With rev-vdW-DF2//r2SCAN+rVV10, we obtain for the removal of one surface atom as NbH(g) on NbN(100) surface carrying 2.6 adsorbed hydrogen atoms per nm², with no adsorbates beforehand (0.78 nm² cell) (remark: not checked against measurements; an upper bound) a ΔE_removal at the most favorable site found, with any ligands drawn from the surface of 8.74 eV.
Calculations on gaseous ZrCl2(NiPr2) (name: dichloro(diisopropylamido)zirconium) with ωB97M-V//ωB97X-D3(BJ) (remark: not checked against measurements) yield a first adiabatic ionization energy (cation relaxes to a rearranged structure) of 6.28 eV.
Calculations on one He atom in amorphous La2Si2O7 network (at one cell's lowest site, centred 2.43 Å from the nearest atom of the undisturbed glass, closest contact He to O 2.54 Å, at rest) with r2SCAN+rVV10 (remark: a learned potential made the glass) yield a harmonic vibrational frequency of the guest's highest mode with the glass atoms frozen of 320 cm⁻¹, a guest harm. vib. freq. (2nd highest, glass fixed) of 240 cm⁻¹ and a 3rd highest harmonic eigenfrequency of the guest with the glass immobilised of 180 cm⁻¹.
With r2SCAN+rVV10, we obtain for the reaction H2O → OH* + H* (dissociative adsorption) on bare β-Si3N4(0001) (1.50 nm² cell) (remark: not checked against measurements) a reaction energy from the separated reactants to the product, at the best site found of -4.17 eV.
With r2SCAN+rVV10, we obtain for the reaction In-O + NH3 → In-NH2 + H-O of one molecule with one In-O bond in amorphous InGaZnO4 (at one 2.19 Å bond picked as typical, with the attacked In bonded to 6 O, and the leaving O to 4 In at angles of 108°, 112° and 139° to the bond, at the transition state) (remark: a learned potential made the glass; the attacked bond doesn't fully break) a Bader charge on the attacked In atom of 1.96 e, a Bader charge of the leaving oxygen of -1.30 e, a net atomic charge of the molecule's N from Bader analysis of -1.40 e and a Bader charge on the transferred H atom of 0.57 e.
With ωB97X-D3(BJ), we obtain for the TS for the gas-phase reaction WOCl4 + CH3C(O)OH → WO(CH3C(O)O)Cl3 + HCl, a protolysis (singlet path) a distance between the W and Cl atoms of the bond being broken of 3.94 Å, an order of the breaking tungsten-chlorine bond from Mayer analysis of 0.08, a distance between the H and O atoms of the bond being broken of 1.91 Å, an order of the breaking hydrogen-oxygen bond from Mayer analysis of 0.00, a d(W–O) of the forming bond of 1.95 Å and a Mayer bond order of the forming W-O bond of 0.96.
With RPBE//r2SCAN+rVV10, we obtain for the ligand transfer F* + Al(NMe2)3 → NMe2* + AlF(NMe2)2, which hands NMe2 to a top La atom (originally bonded to 9 F) on LaF3(0001) (1.33 nm² cell) (remark: not checked against measurements) a ΔE_ads before reaction (negative if bound) of 0.03 eV, a reaction energy at infinite separation of both reactants and products of 1.09 eV, an energy of the adsorbed product state with respect to the separated reactants of 1.39 eV and a product desorption energy of -0.30 eV.
With binary-encounter-Bethe (BEB) theory on G0W0 levels//ωB97X-D3(BJ), we obtain for gaseous CH2Cl (name: chloromethyl radical) (remark: not checked against measurements) an electron-impact ionisation rate coefficient for Maxwellian electrons at kT = 2 eV of 1.7e-16 m³/s, an electron-impact ionisation rate coefficient for Maxwellian electrons at kT = 3 eV of 1.3e-15 m³/s, an electron-impact ionisation rate coefficient for Maxwellian electrons at kT = 5 eV of 8.5e-15 m³/s and an electron-impact ionisation rate coefficient for Maxwellian electrons at kT = 10 eV of 4.4e-14 m³/s.
With HSE06, we obtain for an Al substitutional on Si complexed with a Ti substitutional on Hf in zircon-type hafnium orthosilicate (charge +2, spin 3/2, about C1 symmetry, nucleus: O with 1 Al at 1.79 Å and 1 Ti at 1.97 Å, 2.81 Å from the atom with the most spin) a l = 1 component of the spin population in the atom's PAW sphere of 0.589 electrons.
Calculations on the reaction Ir(C2H4)2(Cp)* → Ir(C2H4)(Cp)* + C2H4* on Ir(111) precovered with 5.0 O per nm² (1.61 nm² cell) with optB88-vdW//rev-vdW-DF2 (remark: the same calculation in rev-vdW-DF2 missed its lab check on clean surfaces' barriers) yield a forward barrier Ea,fwd, referenced to the adsorbed reactant of 1.37 eV.
With RPBE, we obtain for B at the Σ7 (111) twist grain boundary in fcc Cu (one solute atom per 1.16 nm²) (remark: only its sign in r2SCAN was checked against measurements) an effect of solute on work of separation, per solute atom, Rice-Wang (positive = cohesion-enhancing, negative = embrittling), without solute rearrangement to other surface sites of 0.96 eV.
With RPBE//rev-vdW-DF2, we obtain for the reaction Mo(N(CH3)2)4* → Mo(N(CH3)2)3* + N(CH3)2* on Si-terminated tetragonal MoSi2(112) precovered with 4.8 H per nm² (1.65 nm² cell) (remark: the saddle has no imaginary mode on a rigid slab; the surface itself rearranges) a forward barrier Ea,fwd, referenced to the adsorbed reactant of 0.40 eV.
Calculations on the reaction O-InMe2* + O3 → O-InMe(OOOMe)* (oxidant's insertion; following O-H* + InMe3 → O-InMe2* + CH4; the grafted In is bonded to one O and one OH of the surface) on hydroxylated bixbyite In2O3(111) with 3.4 bridging OH/nm² (1.78 nm² cell) with HSE06-D3(BJ)//r2SCAN+rVV10 (remark: not checked against measurements; a barrierless path may exist; one determinant describes ozone poorly; the saddle may be that of another motion; the surface has already gained unpaired spins) yield a barrier height referenced to the adsorbed state of 0.14 eV.
With HSE06, we obtain for a Cl substitutional on C complexed with a Sc substitutional on Si in 4H-silicon carbide (P63mc) (4H polytype, charge -1, spin 1/2, on the hexagonal site of C and the quasi-cubic site of Si, about C1 symmetry, nucleus: Si with 3 C at 1.83 to 1.84 Å, 1 Cl at 2.38 Å and 3 Si at 2.63 to 2.64 Å, with the most spin) (remark: the isotropic part lacks core polarization) an isotropic HFCC of ²⁹Si of -101 MHz and a ²⁹Si anisotropic hyperfine parameter b (with A∥ = a + 2b) of -44.3 MHz.
With r2SCAN+rVV10, we obtain for one Kr atom in phosphorus-doped oxide (PSG) with 1 P per 8 Si (Si32P4O74 cell) (at one cell's bottleneck, in a ring of 9 Si, 1 P and 10 O atoms, centred 1.37 Å from the nearest atom of the undisturbed glass, closest contact Kr to O 2.73 Å, at the transition state) (remark: the glass is a bond-switching model) a harmonic vibrational frequency of the guest's highest mode with the glass atoms frozen of 160 cm⁻¹ and a guest harm. vib. freq. (2nd highest, glass fixed) of 110 cm⁻¹.
Calculations on a Sn atom (bonded to 4 N) of intact adsorbed Sn(NMe2)4 on dimerized Si(100) (2×1) with a monolayer of F, one on each dimer atom (coverage 0.85 per nm²) with HSE06 ΔSCF on r2SCAN+rVV10 geometries (remark: its lab check passed, but had no case like this; its calibration, in a metal, may not carry over; at best metastable, as a reacted form is lower; less sure, as electrons probably drifted into a level that the hole pulls down) yield a binding energy Eb of the tin 3d5/2 level with respect to the vacuum level of the surface without adsorbates (calibrated to one measured line) of 492.99 eV.